r2SCAN+rVV10 run on fluorinated (-111) surface of monoclinic HfO2 with 18.3 F atoms per nm², ligand transfer F* + Al(CH3)3 → CH3* + AlF(CH3)2, which hands CH3 to a top Hf atom (originally bonded to 5 F and 3 O; already with 1 CH3 in place of as many F), 1.31 nm² cell (remark: this method missed its lab check on barriers; a higher saddle may lie on the way; a surface atom is also pulled from its site; the product has a lower form; the starting surface has a lower form; the surface is metastable, as it has a lower form) finished: highest overall barrier between any state and a later state, with the desorption step counted = 2.61 eV
LAK on r2SCAN geometries run on amorphous mixed oxide of indium, gallium and zinc in the atomic proportions 3:1:1, Zn atom (bonded to 4 O; 2.35 Å from the defect) at an O vacancy (charge 0; the missing O was bonded to 2 In and 2 Zn; nearest metals In at 1.6 Å, In at 1.8 Å, Zn at 2.3 Å, Zn at 2.5 Å and Zn at 3.2 Å) (remark: such values missed their lab check; a learned potential made the glass; includes a lasting rearrangement of the glass; the sign means little, as η is near 1) finished: ⁶⁷Zn quadrupolar coupling constant C_Q = 23.7 MHz